DFT results

Crystal  Symmetry  Case  Functional  Remark  Result
p(2×2) asymmetric-dimer reconstruction of clean Si(100)  -  surface Si atom (bonded to 3 Si, and to N of the adsorbate; 0.3 Å below the adsorbate-free surface's top heavy atom; one of 2 alike) beside intact adsorbed Ta(NMe2)5, adsorbed at an areal density of 0.85/nm²  r²SCAN+rVV10  partly dissociated, with a bond stretched by over 18%; at best metastable, as a reacted form is lower  shortest Si–Si bond length 2.35 Å; max. Si-Si bond distance 2.40 Å; interatomic distance of the Si-N bond (substrate to adsorbate) 1.89 Å
Cl⁻ formation from gaseous SiCl2(NH2)2 by electron-induced ion-pair dissociation, leaving SiCl(NH2)2⁺  -  -  r²SCAN-D4//ωB97X-D3(BJ)  not checked against measurements  thermochemical threshold at 0 K 7.53 eV
amorphous InGaZnO4 of low density (5.24 g/cm³)  -  O atom (bonded to 3 In; 3.19 Å from the defect) at an O vacancy holding one H (charge +1; as H on metal; the missing O was bonded to 1 In, 1 Ga and 1 Zn; nearest metals Zn at 1.9 Å, In at 2.2 Å, Zn at 2.7 Å, Ga at 2.9 Å and In at 3.2 Å)  LAK on r²SCAN geometries  such values missed their lab check; a learned potential made the glass  oxygen-17 quadrupolar coupling C_Q -4.41 MHz
YPdPb  #189  r2SCAN-optimized geometry  HSE06  -  Fermi velocity averaged over the Fermi surface 6.07 ×10⁵ m/s
amorphous SiO2 with 4.1 OH/nm²  -  band of the Si-O stretch of OH bonded to Si (mixed with the motion of the slab's own bonds; 3 modes per cell) at the reacting site before the step O-H* + SiH3(NiPr2) → O-SiH3* + HNiPr2, supercell cross-section 1.5 nm²  PBEsol  such values missed their lab check in r2SCAN+rVV10; one small patch, and a learned potential made the glass  intensity-weighted harmonic frequency ΣI_iω_i/ΣI_i 956 cm^-1
bare NiAl(110)  -  surface Al atom (bonded to 6 Ni and 3 Al, and to F of the adsorbate; 0.1 Å above the adsorbate-free surface's top heavy atom) beside reacted CF2 (split into CF (on Al and Ni) and F (on Al)), coverage 1.08 per nm²  r²SCAN ΔSCF on r²SCAN+rVV10 geometries  its lab check passed, but had no case like this; other products may be lower  Al 2p3/2 CLS relative to the substrate component 0.48 eV; initial-state part of BE(Al 2p3/2) − BE(substrate Al 2p3/2) 0.62 eV; Al 2p3/2 final-state shift vs. the substrate line -0.14 eV
initially bare MgO(100), after adsorbing 11.4 HF per nm²  -  removal of one surface atom as H2O(g), 1.41 nm² cell  RPBE//r²SCAN+rVV10  not checked against measurements; a rebuilt layer, which a real surface needn't reach; an upper bound  energy required for removal at the least strongly held site found, any ligands being taken from the surface 3.16 eV
Ge  Fd-3m  P on Ge's site at the coherent twin boundary on (111), charge +1, relative to its site in the bulk  HSE06 on r²SCAN geometries (VASP)  not checked against measurements  segregation energy in a hexagonally stacked layer 1.2 Å from the fault centre -0.016 eV; E_seg (cubic stacking, 2.1 Å from the fault midplane) -0.019 eV